Calculated properties

| Compound | Symmetry | Method | Minimum optical phonon frequency ω_min at the Γ point (imaginary modes negative) [cm^-1] |
|---|---|---|---|
| LiBaIrH6 | F-43m | PET-MAD-S 1.6 (machine-learned potential) | -46.92 |
| zirconium tin oxide ZrSnO4 | #7 | r2SCAN | 135.9 |